{"formula": "Li6MgV3O3H6F23", "sg": "R3", "case": "start: r²SCAN", "xc": "G0W0 from r2SCAN", "lowest direct r2SCAN+G0W0 bandgap [eV]": 9.13, "G₀W₀/r²SCAN gap difference Eg(direct) − Eg(fundamental) [eV]": 0.00}
{"formula": "ZnGe(NH3)2S3", "sg": "R3", "case": "start: r²SCAN", "xc": "G0W0 from r2SCAN", "lowest direct r2SCAN+G0W0 bandgap [eV]": 4.81, "G₀W₀/r²SCAN gap difference Eg(direct) − Eg(fundamental) [eV]": 0.00}
{"formula": "CsRbAg2(NO3)2F2", "sg": "P-6m2", "xc": "G0W0 from r2SCAN", "lowest direct r2SCAN+G0W0 bandgap [eV]": 5.37, "G₀W₀/r²SCAN gap difference Eg(direct) − Eg(fundamental) [eV]": 0.45}
{"formula": "Rb2PbSn", "sg": "C2/c", "case": "start: r²SCAN", "xc": "G0W0 from r2SCAN", "lowest direct r2SCAN+G0W0 bandgap [eV]": 1.49, "G₀W₀/r²SCAN gap difference Eg(direct) − Eg(fundamental) [eV]": 0.20}